{"formula": "trigonal Au2Cu4Sn3Bi3", "sg": "P3m1, No. 156", "case": "Zn substituting for Au (Zn_Au) (next to 6 Bi and 2 Cu), 1-in-6 replacement", "xc": "HSE06", "remark": "doubtful: it includes the strain energy of another functional's geometry", "substitution energy E_sub [eV]": 0.2}
{"formula": "chalcopyrite ZnSiP2", "sg": "I-42d, No. 122", "case": "Rh substituting for Zn (Rh_Zn), 1-in-8 replacement", "xc": "PBEsol", "substitution energy E_sub [eV]": 0.8}
{"formula": "monoclinic SnPbHgO2Cl2", "sg": "Cm, No. 8", "xc": "PBEsol", "bulk modulus K [GPa]": 30}
{"formula": "tetragonal Fe5Pt3Ni2", "sg": "P4/mmm, No. 123", "case": "Pd substituting for Ni (Pd_Ni), doped with 25% palladium", "xc": "r2SCAN", "electronic density of states near the Fermi level (within about 0.4 eV) [states/eV per atom]": 0.659, "spin polarization near EF [%]": -55.92, "total spin magnetic moment of the cell [Bohr magnetons]": 35.62, "highest spin moment of any atom [Bohr magnetons]": 3.251}
{"formula": "monoclinic Ca2ScOsO6", "sg": "P2_1/c, No. 14", "xc": "r2SCAN", "remark": "not the ground state", "total magnetic moment per atom [μ_B/atom]": 0.3}
{"formula": "rhombohedral Mg4Ag3", "sg": "R-3, No. 148", "case": "neutral Ag antisite on the Mg site (Ag_Mg) (next to 6 Ag and 2 Mg), supercell size: 28 atoms", "xc": "LAK", "remark": "doubtful", "electronic density of states near the Fermi level (within about 0.4 eV) [states/eV per atom]": 0.291}
{"formula": "orthorhombic TaNiSi(1 0 0)", "sg": "Pnma, No. 62", "case": "6.2 Å thick film", "xc": "r2SCAN", "mean nearest-neighbour distance [Å]": 2.355, "geometric slab thickness excluding atomic radii [Å]": 5.700, "separation of the closest pair of atoms [Å]": 2.210}
{"formula": "wolframite-type MgMoO4(0 1 0)", "sg": "P2/c, No. 13", "case": "17.1 Å thick film", "xc": "WC", "ionization energy [eV]": 6.6}
{"formula": "AgInTiS3", "case": "(010) film, ca. 8 Å thick, in the ordered crystal's own setting, outermost In sites occupied by Tl", "xc": "vdW-DF3-opt1", "electron work function [eV]": 4.3}
{"formula": "B2 TiRu", "sg": "Pm-3m", "case": "Pb substituting for Ru, 1 in 16", "xc": "LDA", "electronic density of states near the Fermi level (within about 0.4 eV) [states/eV per atom]": 0.471}
{"formula": "monoclinic Hf2ZrTiS8", "sg": "Pm, No. 6", "xc": "vdW-DF2", "remark": "doubtful: it includes the strain energy of another functional's geometry", "ΔHf [eV atom⁻¹]": -1.7}
{"formula": "trigonal SrMgAu2Ga2(10-10)", "sg": "P-3m1, No. 164", "case": "3.9 Å thick film", "xc": "PBEsol", "electron work function [eV]": 3.8}
{"formula": "tetragonal NpOI", "sg": "P4/nmm, No. 129", "case": "sheet, layer count 1", "xc": "LDA+U", "highest spin moment of any atom [Bohr magnetons]": 4.022}
{"formula": "PdAl4Si", "sg": "I41/amd", "xc": "PET-MAD-S 1.6 (machine-learned potential)", "atomic volume [Å³/atom]": 17}
{"formula": "rhombohedral Sc2Te3(0001)", "sg": "R-3c, No. 167", "case": "6.6 Å thick film", "xc": "HISS+SOC", "computed E_gap [eV]": 1.7}
{"formula": "monoclinic Sb6S2Te7", "sg": "C2/m, No. 12", "case": "P substituting for Te (P_Te) (site 2 of 4), 1-in-21 replacement", "xc": "PBEsol", "remark": "doubtful", "substitution energy E_sub [eV]": 0.8}
{"formula": "tetragonal RhAl8(1 0 1)", "sg": "I4/mmm, No. 139", "case": "10.7 Å thick film", "xc": "r2SCAN", "electron work function [eV]": 4.3}
{"formula": "orthorhombic Au4AgCu2", "sg": "Pbam, No. 55", "case": "Pd substituting for Au (Pd_Au) (12-fold site), 1-in-16 replacement", "xc": "PBEsol", "electronic density of states near the Fermi level (within about 0.4 eV) [states/eV per atom]": 0.320}
{"formula": "rhombohedral Ta2CrRu3", "sg": "R-3m, No. 166", "xc": "PBEsol", "atomic volume [Å³/atom]": 15}
{"formula": "tetragonal Ti8CoRu11Ir4Al8", "sg": "I4mm, No. 107", "xc": "HSE06", "electronic density of states near the Fermi level (within about 0.4 eV) [states/eV per atom]": 0.197}
{"formula": "monoclinic Ba2SrCaO4", "sg": "P2/m, No. 10", "case": "neutral Ba monovacancy (V_Ba) (site 1 of 2), 32-atom simulation cell, with respect to the elemental phases", "xc": "r2SCAN", "formation energy E_f [eV]": 6.5}
{"formula": "hexagonal SrCuBi(11-20)", "sg": "P-6m2, No. 187", "case": "4.5 Å thick film", "xc": "r2SCAN+rVV10+SOC", "EA [eV]": 2.8}
{"formula": "orthorhombic HfAs(0 0 1)", "sg": "Cmcm, No. 63", "case": "10.9 Å thick film", "xc": "HISS", "remark": "doubtful: it includes the strain energy of another functional's geometry", "surface energy γ [J/m2]": 2.0}
{"formula": "monoclinic Sr3YPt8", "sg": "Cm, No. 8", "xc": "PBEsol", "electronic density of states near the Fermi level (within about 0.4 eV) [states/eV per atom]": 0.601}
{"formula": "monoclinic Zn2Ge2PAs3", "sg": "C2, No. 5", "xc": "r2SCAN", "cell parameter a [Å]": 12.38, "unit-cell parameter b [Å]": 5.630, "lattice constant c [Å]": 5.610}
{"formula": "hexagonal DyAgPb(11-20)", "sg": "P6_3mc, No. 186", "case": "4.8 Å thick film", "xc": "PBEsol", "mean nearest-neighbour distance [Å]": 2.961, "geometric slab thickness excluding atomic radii [Å]": 2.872, "separation of the closest pair of atoms [Å]": 2.918}
{"formula": "Mg4Ag5Zn", "case": "(110) film, thickness of about 9 Å, with substitution of the outermost Mg by Al", "xc": "HSE06", "electronic density of states near the Fermi level (within about 0.2 eV) [states/eV per atom]": 0.288}
{"formula": "rhombohedral GeSe", "sg": "R-3m, No. 166", "case": "sheet, layer count 1", "xc": "r2SCAN+rVV10", "mean nearest-neighbour distance [Å]": 2.529, "separation of the outermost nuclei along the surface normal [Å]": 1.430, "cell parameter a [Å]": 3.614}
{"formula": "rock-salt GdBi", "xc": "PBEsol", "total magnetic moment per atom [μ_B/atom]": 3.5}
{"formula": "Sb4SeTe5", "sg": "P2/m", "case": "sheet, 1 layer", "xc": "HSE06+D3(BJ)", "ionization energy [eV]": 5.2}
{"formula": "Sc2RhGa8", "sg": "Cmmm", "case": "Ta substituting for Sc, 1 in 6", "xc": "BEEF-vdW", "remark": "doubtful: it includes the strain energy of another functional's geometry", "substitution energy E_sub [eV]": 2.0}
{"formula": "monoclinic BaPt2GeBi", "sg": "P2_1/m, No. 11", "xc": "r2SCAN+SOC", "atomic volume [Å³/atom]": 23}